DFT results

crystal & system & functional & remark & quadrupole coupling C_Q of ⁶⁷Zn [MHz] & field-gradient asymmetry η \\
\hline
non-crystalline InGaZnO$_{4}$ & Zn atom (neighbours O at 2.07, 2.08, 2.11, 2.16 and 2.16 Å; nearest metal Zn at 2.71 Å; 3.2 Å from the defect) at interstitial H (charge +1; as a hydroxyl; nearest metals Zn at 2.4 Å, In at 2.7 Å, In at 2.9 Å, Zn at 2.9 Å and In at 2.9 Å) & LAK on r2SCAN geometries & such values missed their lab check; a learned potential made the glass; includes a lasting rearrangement of the glass & 8.9 & 0.31 \\